Calculated properties

- Cs3K2AuAs2 [R-3m]: r2SCAN+rVV10 calculated smallest direct gap 1.60 eV, calculated SOC-corrected band gap 1.37 eV
- Na(O2)4 [R-3m]: r2SCAN modulus of rigidity 7.3 GPa, tensile modulus 18.5 GPa, Poisson's ratio (μ) 0.27, mass density 1.86 g/cm3, bulk modulus of elasticity 13.5 GPa, elastic anisotropy (universal index) 0.81
- cubic K2CsAs [Fm-3m]: r2SCAN with spin–orbit coupling VB spin splitting 0.00 meV, k-linear spin-splitting coefficient of the valence band 0.00 eV Å, conduction-band spin splitting Δc 0.00 meV, spin-splitting strength α in the conduction band 0.00 eV Å
- monoclinic Zn2Pt4Zr3 [C2/m]: r2SCAN shortest Pt–Zn distance 2.55 Å, shortest Zr–Pt distance 2.74 Å
- monoclinic AuTlCl3 [C2/m]: r2SCAN+rVV10 avg. Bader charge (Tl) 0.78 e, avg. Bader charge (Au) 0.56 e, avg. Bader charge (Cl) -0.45 e
- YGaO3 [R-3c]: r2SCAN shortest Ga–O distance 1.96 Å, shortest Y–O distance 2.22 Å
- monoclinic PuCa2K3O6 [C2/m]: r2SCAN energy above the hull (EAH) 0.0 meV per atom, cohesive energy (E_coh) 4.92 eV/atom, mass density 4.66 g/cm3, DFT+SOC formation energy -2.695 eV/atom
- orthorhombic Ir2B [Fdd2]: r2SCAN average Bader volume per Ir atom 15.4 Å3, average Bader volume per B atom 5.8 Å3
- tetragonal Pd3Ti2Zr [P4/mmm]: r2SCAN net spin moment 0.0 μ_B/atom
- orthorhombic InNH3F3 [Aem2]: r2SCAN+rVV10 shortest N–H distance 1.02 Å, shortest H–F distance 1.88 Å, shortest In–F distance 2.04 Å
- triclinic MoFeMg2O6 [P1]: r2SCAN+U average electron effective mass 3.40 mₑ
- monoclinic ScYLa2Te4 [P2/m]: r2SCAN+rVV10 Fermi-level DOS including spin-orbit effects 0.64 per eV per atom
- orthorhombic RbC8 [Fddd]: r2SCAN modulus of rigidity 73.3 GPa, tensile modulus 178 GPa, Poisson's ratio (μ) 0.22, mass density 2.51 g/cm3, bulk modulus of elasticity 43.4 GPa, elastic anisotropy (universal index) 64
- orthorhombic Sr4AsSe2 [Cmcm]: r2SCAN+rVV10 average Bader volume per Sr atom 22.3 Å3, average Bader volume per As atom 51.7 Å3, average Bader volume per Se atom 41.6 Å3
- rhombohedral Ca3GeN3 [R-3]: r2SCAN bulk-to-shear modulus ratio 1.46, longitudinal sound velocity 6.74 km/s, transverse sound velocity 4.04 km/s, mean sound speed 4.47 km/s, Debye temperature θD 526 K, minimum lattice thermal conductivity 1.3 W/(m·K)
- monoclinic MnZnRbCl5 [C2/c]: r2SCAN+U+rVV10 average Bader volume per Rb atom 27.2 Å3, average Bader volume per Zn atom 12.6 Å3, average Bader volume per Mn atom 11.6 Å3, average Bader volume per Cl atom 31.8 Å3
- tetragonal GaPtRhSc [I-4m2]: r2SCAN intraband plasma frequency 5.33 eV, root mean square (RMS) electron velocity on the Fermi surface 8.48 ×10⁵ m/s, bulk resistivity × electron mean free path 14.8 ×10⁻¹⁶ Ω m², plasma frequency along the direction where it is lowest 2.65 eV, largest principal value of ωp 8.44 eV, product of resistivity and electron mean free path along the most favourable axis 6.02 ×10⁻¹⁶ Ω m²
- cubic AlMnAu2 [Fm-3m]: r2SCAN calculated energy band gap 0.0 eV
- rhombohedral Sc2SbS [R-3m], 121Sb Mössbauer spectrum: r2SCAN Sb IS vs. InSb 1.40 mm/s, eQV_zz(Sb) 0.81 mm/s, Vzz(Sb) -1.86 ×10²¹ V/m², electric field gradient asymmetry η at the antimony nucleus 0.00
- Co8Ge [I4/mmm]: r2SCAN formation energy from the elements 0.0 eV/atom
- tetragonal AlCu4Pd5 [P4/mmm]: r2SCAN average interband dielectric loss factor ε″ over the 800–2500 nm band 38
- orthorhombic MnCuRb2Se4 [Fddd]: r2SCAN+rVV10 formation energy from the elements -0.8 eV/atom
- monoclinic MgLa3C4 [C2/m]: r2SCAN number of 5d electrons per lanthanum atom in filled states 2.2, mean energy of the filled lanthanum 5d states measured from the Fermi level -2.48 eV, number of 4f electrons per lanthanum atom in filled states 0.2, mean energy of the filled lanthanum 4f states measured from the Fermi level -2.04 eV, number of 2p electrons per carbon atom in filled states 3.1, mean energy of the filled carbon 2p states measured from the Fermi level -4.34 eV
- tetragonal AlAu4Ag4 [I4/mmm]: r2SCAN ε2 at 0.5 eV excluding the intraband (Drude) term 104, ε2 at 0.75 eV excluding the intraband (Drude) term 49, ε2 at 1 eV excluding the intraband (Drude) term 22, ε2 at 1.25 eV excluding the intraband (Drude) term 13, ε2 at 1.5 eV excluding the intraband (Drude) term 9.1, ε2 at 2 eV excluding the intraband (Drude) term 4.4